Calculated properties

PBEsol on r2SCAN+rVV10 geometries gives a rutile TiO₂ supercell (8 formula units) containing 2 interstitial Li plus 2 Sc substituting for Ti (lowest arrangement found, stress-free, space group C2, the ideal rutile cell's axes a ≤ b) (remark: not checked against measurements) a mean Born effective charge of Ti along a of 5.20 e, a mean Born effective charge of Ti along b of 5.55 e, a mean Born effective charge of Ti along c of 6.40 e, a mean Born effective charge of Sc along a of 4.17 e, a mean Born effective charge of Sc along b of 4.16 e and a mean Born effective charge of Sc along c of 5.03 e.